DFT results

orthorhombic Mg10 Sr1 Zn2 (Fmmm, #69) / r²SCAN / stiffness coefficient c11: 65.6 GPa / stiffness coefficient c12: 25.2 GPa / stiffness coefficient c13: 25.1 GPa / stiffness coefficient c22: 75.0 GPa / stiffness coefficient c23: 25.7 GPa / stiffness coefficient c33: 65.1 GPa
rhombohedral Co9 Mg2 Sc1 (R-3m, #166) / r²SCAN / 3d orbital population per Sc atom (occupied states): 1.9 / E_F-referenced center of mass of the occupied Sc 3d partial DOS: -2.43 eV / 3d orbital population per Co atom (occupied states): 7.8 / E_F-referenced center of mass of the occupied Co 3d partial DOS: -2.79 eV